DFT results

trigonal WPtPbO6 (space group P312, #149)
functional: LDA
low-frequency dielectric constant: 25.8